Computed values

* amorphous organosilicate dielectric (SiCOH) with a CH2 bridge fraction of 0.25 (model composition Si32C16O48H32), reaction Si-O + CH3OH → Si-OCH3 + H-O of one molecule with one Si-O bond, attack at the Si of one SiO3C1 unit, 1.62 Å bond taken as typical, leaving O shared by 2 Si with a bridging angle of 143°: r²SCAN on r²SCAN+rVV10 geometries (remark: the same calculation in r2SCAN+rVV10 missed its lab check on reaction energies; the glass is a bond-switching model; other bonds change too) energy of reaction from the separated gas molecule and glass, negative when energetically favored 1.47 eV
* alpha-aluminum(III) oxide, C_Al-C_Al complex, charge +3, spin 1/2, about C1 symmetry, nucleus: Al with 6 O at 1.81 to 2.19 Å, 1.9 Å from the atom with the most spin: PBEsol on HSE06 geometries (remark: the isotropic part lacks core polarization) a_iso(²⁷Al) -14.2 MHz, ²⁷Al anisotropic hyperfine constant b (A∥ = a + 2b) 0.80 MHz
* single molybdenum adatom on aluminum (111) subjected to 1.5% in-plane biaxial compression: r²SCAN+rVV10 (remark: not checked against measurements; a lower site may have been missed; functionals disagree on its spin) adatom migration barrier for hopping in the most favourable direction 0.096 eV, adatom–surface atom exchange barrier, Eex 0.706 eV
* tungsten mononitride (WN) [No. 221], Ge_N center, chemical potentials bounded by the elemental phases or spontaneous vacancy formation, competing compounds not considered: optB86b-vdW on r²SCAN geometries (remark: not checked against measurements) dissolution energy of Ge from bulk Ge (W-rich) 3.85 eV, dissolution energy of Ge from bulk Ge (N-rich) 4.94 eV
* splitting of HCOOH* into HCO* and OH* on the (321) face of molybdenum with preadsorbed bromine at 6.3 × 10¹⁴ cm⁻², surface cell area 1.11 nm²: RPBE//rev-vdW-DF2 (remark: any barrier to entering the layer is left out) TS energy vs. gas-phase reactant 0.78 eV
* interstitial hydrogen near the interfaces of a HfO2/SiO2 bilayer dielectric on Si(001), depth 4.8 Å in the amorphous HfO2, from interface 2 (the first interface between SiO2 and HfO2), 1 O neighbours in charge state +1, 3 Hf in charge state -1: TASK (remark: one site in one model; the H stays a proton, with its electrons on the stack's own atoms; the same calculation in HSE06 missed its lab check) effective U for charge state 0 -2.98 eV
* cubic boron nitride, Si_B-O_N complex, charge 0, Cs symmetry, atom: the defect's Si, with 1 O, 3 N and 1 B as neighbours: DFT (r2SCAN) Einstein frequency along the stiffest axis (all other atoms fixed) 669 cm⁻¹, Einstein-oscillator wavenumber ν̃_E for one atom vibrating along its second-stiffest axis in an otherwise rigid lattice 646 cm⁻¹, Einstein wavenumber along the softest principal axis (all other atoms fixed) 499 cm⁻¹
* a 4-atom Mg cluster on TiN(111), with a full layer of NH in the places of the next N, unreacted with the surface: DFT-PBEsol (remark: the same calculation in r2SCAN+rVV10 missed its lab check; an idealized termination) energy of the heaped or upright form relative to the flat-lying form 0.55 eV
* substitutional In on the Ta site in amorphous Ta75Si25, site average: RPBE on r²SCAN geometries (remark: not checked against measurements; a learned potential made the glass; only 1 site gave a value; sites were chosen for an easy hop of the host's atom) Em (hop into adjacent Ta vacancy) 0.15 eV, vacancy-hop activation energy relative to Ta self-diffusion (migration barrier difference minus binding energy) -0.76 eV
* InP (F-43m) with Ca on 1.56% of the In sites (3.1×10²⁰ cm⁻³), periodic array of neutral dopants, at the undoped r2SCAN+rVV10 lattice, no spin-orbit coupling: DFT (r2SCAN) (remark: the same calculation in HSE06 missed its lab check) calculated doping-induced change in the separation of the host-like conduction and valence band edges 0.022 eV
* zinc blende AlN with Mg on 18.8% of the cation sites and compensating vacancies on 6.25% of the N sites, stress-free, one quasi-random Al39Mg9N45 cell: DFT-PBEsol (remark: not checked against measurements) energy relative to the wurtzite phase 98.7 meV per formula unit
* aqueous [Cr(NO3)(OH)(H2O)4]⁺, octahedral, quartet, ligand bound by 1 O; ligand, in any protonation state: nitrate: B3LYP-D4/C-PCM with 12 explicit outer waters ⟨r(Cr–O_lig)⟩ 2.051 Å, average Cr–O distance to the hydroxo ligands 1.916 Å, mean Cr–O(water) bond distance 2.012 Å, count of donated hydrogen bonds to outer-sphere water 8, number of hydrogen bonds donated to the solute by outer-shell water molecules 4
* reaction Rh(C2H4)2(acac)* → Rh(CH3C(O)CHC(CH2)O)(C2H4)2* + H* on Rh(111) precovered with 6.4 CH3 per nm², 1.57 nm² cell, acac: acetylacetonate: optB88-vdW//rev-vdW-DF2 (remark: the same calculation in rev-vdW-DF2 missed its lab check on clean surfaces' barriers; the barrier may be too high, as the path starts above the reactants' lowest state; any barrier to entering the layer is left out) TS energy vs. gas-phase reactant -0.16 eV
* one adsorbed F atom on the bare (110) surface of InP: transition-state theory on HSE06//r²SCAN+rVV10 with r²SCAN+rVV10's prefactor (remark: the same calculation in r2SCAN+rVV10 missed its lab check on barriers) Γ_hop per path in the second easiest direction at 25 °C 0.00017 s⁻¹, Γ_hop per path in the second easiest direction at 100 °C 0.31 s⁻¹, Γ_hop per path in the second easiest direction at 250 °C 1700 s⁻¹, Γ_hop per path in the second easiest direction at 400 °C 190000 s⁻¹
* O diffusion along the [1-210] symmetric tilt boundary with a (10-12) boundary plane in hcp Ti: RPBE (remark: the same calculation in r2SCAN missed its lab check) ΔE_sub of O relative to the most stable O state there 1.84 eV
* otherwise H-covered Al0.5Ga0.5N(0001), reaction NH2* + H* → NH3(g) (recombinative desorption) at two neighbouring top atoms (Ga-NH2 and Ga-H), H on three top atoms in four, 1.02 nm² cell: transition-state theory on HSE06-D3(BJ)//r²SCAN+rVV10 (remark: r2SCAN+rVV10 missed its lab check on barriers; one random arrangement of the alloy; the products lie above the transition state; the surface rearranged as it relaxed) log₁₀(kf / s⁻¹) from the initial state, T = 700 °C 4.3, log₁₀(kf / s⁻¹) from the initial state, T = 900 °C 5.9, log₁₀(kf / s⁻¹) from the initial state, T = 1100 °C 7.1